Calculated properties

r2SCAN meta-GGA run on tetragonal HfPt2 [I4/mmm] finished: density = 18.40 g/cm³, mean distance to the nearest neighbour = 2.781 Å, lattice constant a = 3.432 Å, lattice constant c = 8.717 Å, mean distance from the Pt site to its 10 nearest neighbours = 2.852 Å
r2SCAN meta-GGA run on monoclinic AlAu3O6 [C2/m], uniaxial [010] strain of +1% (remark: doubtful: two programs disagree under PBEsol) finished: volume = 12.3 Å³/atom
DFT (PBEsol) run on triclinic Co2PdPtNi5 [P1] (remark: doubtful: it relaxed to a cell whose proportions differ from the given one's by over 8%) finished: density of states within about 0.4 eV of the Fermi level = 1.290 states/eV per atom, spin polarisation near the Fermi level = -63.34 %, largest spin moment on one atom = 1.856 μB
HSE06 hybrid DFT run on tetragonal BaMg2Au3 [P4/mmm] finished: calculated band gap = 0.00 eV